rearranged form of bare monoclinic HfO2(001), after replacing 0.9 O per nm² by S, cell area 1.05 nm² / r2SCAN+rVV10 / mean Bader charge of added S bonded to 3 Hf -1.25 e / d(S-Hf), mean for added S bonded to 3 Hf 2.702 angstrom
initially bare a-Al$_{2}$O$_{3}$ with 2.7 HCl adsorbed per nm², cell area 1.11 nm² / r2SCAN+rVV10 (remark: a rebuilt layer, which a real surface needn't reach; one patch of a glass that a learned potential made) / mean Bader charge of added H bonded to 1 O 0.63 e / d(H-O), mean for added H bonded to 1 O 0.987 angstrom
initially bare ZrO$_{2}$($\bar{1}$11) (monoclinic phase), 3.0 O/nm² exchanged, 2 F in for every O out, cell area 1.33 nm² / r2SCAN+rVV10 / mean Bader charge of added F bonded to 2 Zr -0.77 e / d(F-Zr), mean for added F bonded to 2 Zr 2.194 angstrom
silanol-terminated alpha-quartz SiO$_{2}$ (0001) surface (9.7 geminal OH/nm²) after a HCl uptake of 1.4 molecules/nm², cell area 1.44 nm² / r2SCAN+rVV10 / mean Bader charge of added Cl bonded to 1 H -0.44 e / d(Cl-H), mean for added Cl bonded to 1 H 1.333 angstrom
initially bare anatase TiO2(101), after adsorbing 2.6 HBr per nm², 1.16 nm² cell / r2SCAN+rVV10 / mean Bader charge of added Br bonded to 1 Ti -0.54 e / d(Br-Ti), mean for added Br bonded to 1 Ti 2.458 angstrom
initially unpassivated silicon (111), 2×2 adatom model with rest atoms, after adsorbing 11.7 hydrogen atoms per nm², cell area 1.53 nm² / r2SCAN+rVV10 (remark: a rebuilt layer, which a real surface needn't reach) / mean Bader charge of added H bonded to 1 Si -0.67 e / d(H-Si), mean for added H bonded to 1 Si 1.491 angstrom